Computed values

Task: estimate the r²SCAN result for MAX-phase V2GaC (remark: not checked against measurements).
Answer: a-axis ρ₀λ figure of merit in the constant-mean-free-path approximation 9.89 ×10⁻¹⁶ Ω m², c-axis ρ₀λ figure of merit in the constant-mean-free-path approximation 19.2 ×10⁻¹⁶ Ω m² and orientation-averaged ρ₀λ figure of merit in the constant-mean-free-path approximation 11.8 ×10⁻¹⁶ Ω m²

Task: estimate the PBEsol result for Zr5Sn3 in P6_3/mcm, #193 (r2SCAN-optimized geometry).
Answer: a-axis ρ₀λ figure of merit in the constant-mean-free-path approximation 36.8 ×10⁻¹⁶ Ω m², c-axis ρ₀λ figure of merit in the constant-mean-free-path approximation 20.0 ×10⁻¹⁶ Ω m² and ρλ product (constant mean free path, from the direction-averaged conductivity) 28.7 ×10⁻¹⁶ Ω m²